DFT results

With r²SCAN+rVV10, we obtain for InSCl (P2$_1$/m, #11) a hole mass in the heaviest direction of 4.14 mₑ, a holes' distance to the next band at their edge of 0.37 eV, an electrons' least distance to the next band, among the states near their edge of 0.38 eV, a holes' least distance to the next band, among the states near their edge of 0.31 eV, an electron mass in the lightest direction within the layers of 0.29 mₑ and a ratio of the heaviest to the lightest electron mass within the layers of 1.0.
Calculations on α-MnSe (Fm-3m) with r²SCAN yield a hole mass in the heaviest direction of 0.38 mₑ, a holes' distance to the next band at their edge of 0.00 eV, an electrons' least distance to the next band, among the states near their edge of 0.37 eV and a holes' least distance to the next band, among the states near their edge of 0.00 eV.